Calculated properties

* hydroxylated α-Al2O3(0001), with 15.3 bridging OH per nm², reaction O-H* + In(NMe2)3 → O-In(NMe2)2* + HNMe2 (first ligand exchange), 1.37 nm² cell: HSE06-D3(BJ)//r2SCAN+rVV10 (remark: r2SCAN+rVV10 missed its lab check on barriers; a barrierless path may exist) intrinsic activation energy (adsorbed state to transition state) 0.51 eV, ΔE‡ relative to separated reactants -2.04 eV, ΔE‡_rev (adsorbed products → TS) 0.69 eV, overall kinetic barrier (largest E_later − E_earlier over all pairs of states, counting desorption) 0.91 eV
* amorphous ternary oxide containing gallium and zinc in a mole ratio of 5 to 1, O atom (neighbours Ga at 1.84 Å (which has 4 O), Ga at 1.89 Å (4 O), Ga at 1.96 Å (4 O); 1.68 Å from the defect) at an O vacancy holding two H (charge 0; as two H on metals; the missing O was bonded to 3 Ga; nearest metals Ga at 1.7 Å, Ga at 1.9 Å, Ga at 2.0 Å, Ga at 3.2 Å and Zn at 3.2 Å): HSE06 ΔSCF on r2SCAN geometries (remark: not checked against measurements; a learned potential made the glass; includes a lasting rearrangement of the glass) ΔBE(O 1s) relative to the O mean in the defect-free film 1.08 eV